{"compound": "GaAl₃In₂N₆", "space_group": "No. 6", "method": "SCAN+rVV10", "remark": "doubtful: it includes the strain energy of another functional's geometry", "energy of mixing from InGa2N3 and InAl2N3 in the Pmn21 structure [meV/atom]": -4.683}